Calculations on the initial uptake of (1-ethyl-1,4-cyclohexadiene)(ethylbenzene)ruthenium after the inhibitor 3-hexyne (100 Pa; a layer with a one-molecule gap in each cell wherever it stays) on bare TiN(100) surface relative to an amorphous Si3N4 surface with NH2 and NH densities of 4.3 and 4.3 nm⁻² (precursor at 10 Pa) with transition-state theory on rev-vdW-DF2//r2SCAN+rVV10 (no better than guessing on published processes) (remark: this method missed its lab check on sticking probabilities; first steps on ideal surfaces, not a film's selectivity; one patch of a glass that a learned potential made; the limits are for a further step that takes 1 s or no time; the slab has a lower form; this approach missed its lab check on selectivity; uptake on Si3N4 is rough; uptake on TiN(100) is rough) yield a lower bound on log₁₀(r_TiN(100)/r_Si3N4) at 150 °C of 5.5, a lower bound on log₁₀(r_TiN(100)/r_Si3N4) at 250 °C of 4.7, a lower bound on log₁₀(r_TiN(100)/r_Si3N4) at 350 °C of -4.7, an upper bound on log10(r_TiN(100)/r_Si3N4) at 150 °C of 11.6, an upper bound on log10(r_TiN(100)/r_Si3N4) at 250 °C of 8.9 and an upper bound on log10(r_TiN(100)/r_Si3N4) at 350 °C of -1.8.